Calculations on incoming H atom adsorbed on Mo(110) with 7.1 CH₃ per nm² already on the surface (surface cell area 1.12 nm²) with optB88-vdW//rev-vdW-DF2 (remark: the same calculation in rev-vdW-DF2 missed its lab check on clean surfaces) yield a reaction energy of formation from gaseous H₂ of -0.54 eV and a ΔΔE_ads vs. clean surface (positive = weaker binding) of 0.14 eV.

With r2SCAN+rVV10//rev-vdW-DF2, we obtain for CH₂OH on Rh(111) with 6.0 preadsorbed CO per nm² (surface cell area 1.01 nm²) (remark: the same calculation in rev-vdW-DF2 missed its lab check on clean surfaces; the slab's lower magnetic state isn't used) a formation energy referenced to gas-phase CH₄, H₂O and H₂ of 0.56 eV and a ΔΔE_ads vs. clean surface (positive = weaker binding) of -0.31 eV.

With r²SCAN, we obtain for an O vacancy near the interface of Al2O3 on 4H-SiC(0001) (3.1 Å into the amorphous Al2O3 from interface 2, the C face, (000-1), of 4H-SiC against Al2O3, at a site bonded to 3 Al, Fermi level at the VBM of 4H-SiC, against O2 molecules) (remark: one site in one model; not checked against measurements) a defect formation energy E_f for q = +1 of 4.57 eV.

Calculations on CH₂C(O)CHCO on Ru(0001) with rev-vdW-DF2 (remark: this method missed its lab check) yield a formation energy referenced to gas-phase CH₄, H₂O and H₂ of 3.56 eV.

With HSE, we obtain for fluorine interstitial defect in a-In-Ga-O, In/Ga = 1/5 (site occupied as fluoride at defect charge -1, F shared by two Ga cations 1.98 and 2.01 Å away, electron chemical potential at the CBM, ½F₂ reference state) (remark: a learned potential made the glass; not checked against measurements; one site in one model) an E^f (q = -1) of -3.27 eV.

With DD-PBE0, we obtain for a defect of charge +2 consisting of holes self-trapped as a peroxide in a loosely packed amorphous InGaZnO₄ network of density 5.24 g/cm³ (arithmetic mean over sites at the VB maximum, EC − EF = 0, reference: pristine film) (remark: a learned potential made the glass; not checked against measurements, and a related check on crystals missed) an E^f (q = +2) of 4.82 eV.

With optB88-vdW//rev-vdW-DF2, we obtain for SiH₂OC(CH₃)(CHC(CH₃)(O))* on Si-terminated IrSi(011) (b < a < c setting) (remark: the same calculation in rev-vdW-DF2 missed its lab check; some starts fell apart, so it may be short-lived) a formation energy referenced to gas-phase CH₄, H₂O, SiH₄ and H₂ of 1.54 eV.

Calculations on fluorine incorporated in place of oxygen in an amorphous Ga-Zn-O network (Ga-to-Zn ratio of 1 to 1) (at an O site with original Ga–O bonds of 1.92 and 1.96 Å and Zn–O bonds of 2.00 and 2.21 Å, EF at the CBM, referenced to ½F₂ and ½O₂) with HSE06 (relaxed in HSE06) (remark: a learned potential made the glass; not checked against measurements; one site in one model; the ion has left its site, so it's more like an interstitial near a neutral vacancy) yield an E^f (q = -1) of 0.68 eV.

With optB88-vdW//rev-vdW-DF2, we obtain for atomic hydrogen adsorbed on RhAl(110) exposing both Al and Rh atoms (remark: the same calculation in rev-vdW-DF2 missed its lab check) a reaction energy of formation from gaseous H₂ of -0.43 eV.

Calculations on atomic H adsorbed on Si-terminated C54-TiSi2(111) precovered with 8.8 Si per nm² (1.36 nm² cell) with optB88-vdW//rev-vdW-DF2 (remark: the same calculation in rev-vdW-DF2 missed its lab check on clean surfaces) yield a reaction energy of formation from gaseous H₂ of -0.20 eV and a ΔΔE_ads vs. clean surface (positive = weaker binding) of 0.05 eV.

With HSE06 (relaxed in HSE06), we obtain for O vacancy in amorphous In–Ga–Zn–O with a cation ratio In:Ga:Zn of 4:1:1 (mean over sites, Fermi level at the conduction band minimum, against ½O₂) (remark: a learned potential made the glass; not checked against measurements; some of its traps are shallow in r2SCAN, and may ionise in a larger cell) an E^f (q = 0) of 3.43 eV.

Calculations on interstitial Cl in a non-crystalline In-Ga-Zn mixed oxide (In:Ga:Zn = 1:3:2 by moles of metal) (at a site where it rests at charge -1 as a chloride ion, with Cl bonded to Zn at 2.37 Å, Ga at 2.60 Å, In at 2.89 Å, Fermi level at the conduction band minimum, against ½Cl2) with HISS (remark: a learned potential made the glass; not checked against measurements; one site in one model) yield an E^f (q = -1) of -1.78 eV.

Calculations on TiCp adsorbed on Si-terminated TiSi(210) (axes b < c < a) with rev-vdW-DF2 (remark: this method missed its lab check) yield a formation energy relative to Ti(s), CH₄(g) and H₂(g) of 4.21 eV.

With rev-vdW-DF2, we obtain for CHCCH2O adsorbed on Co(0001) (remark: this method missed its lab check) a formation energy referenced to gas-phase CH₄, H₂O and H₂ of 3.11 eV.

With rev-vdW-DF2, we obtain for CH₂CHCH₂NC adsorbed on δ-Ni₂Si(100) (b < a < c setting) with Ni termination (remark: this method missed its lab check) a formation energy referenced to gas-phase CH₄, NH₃ and H₂ of 4.22 eV.

With RPBE//rev-vdW-DF2, we obtain for Co(CH3C(O)CHC(CH2)O)(acac) adsorbed on Si-terminated CoSi2(111) (acac: acetylacetonate) (remark: the same calculation in rev-vdW-DF2 missed its lab check) an energy of formation from Co(s), CH₄(g), H₂O(g) and H₂(g) of 13.45 eV.